Simulation summary

Formula; Symmetry; Case; Method; Result
Ga5Sb3S; P6_3/mcm; -; r2SCAN; "theoretical density 6.125 g/cm³; average nearest-neighbor distance 2.783 Å; a 8.106 Å; c 7.107 Å; mean first-shell distance ⟨R⟩ for the Ga site 3.006 Å"
Ag5F4I; I4/m; on the lattice of Ag5F4Br; HSE06; "strong-absorption onset (α = 10 μm⁻¹) 3.687 eV; reflectance at 589 nm 15.12 %; n(589 nm) 2.272; extinction coefficient k at 589 nm 0.030; n(193 nm) 1.781; extinction coefficient k at 193 nm 1.080"
ZrScAg8; C2/m; -; PBEsol; V/N 17.5 A^3/atom
Ca2BiInS5; Cmc21; at 6 GPa; r2SCAN; hole conductivity effective mass (directional harmonic mean) 0.649 m0